Computed values

Task: estimate the LAK on r2SCAN geometries result for a Zn atom (bonded to 4 O; to 5 O without the defect; 2.65 Å from the defect) at an O vacancy holding one H (charge +1; as H on metal; the missing O was bonded to 1 Ga and 3 Zn; nearest metals Ga at 1.9 Å, Zn at 2.1 Å, Zn at 2.7 Å, Zn at 3.3 Å and Zn at 3.4 Å) in low-density non-crystalline InGaZnO4 (mass density 5.53 g/cm³) (remark: such values missed their lab check; a learned potential made the glass).
Answer: ⁶⁷Zn quadrupole coupling C_Q (eQV_zz/h) 40.3 MHz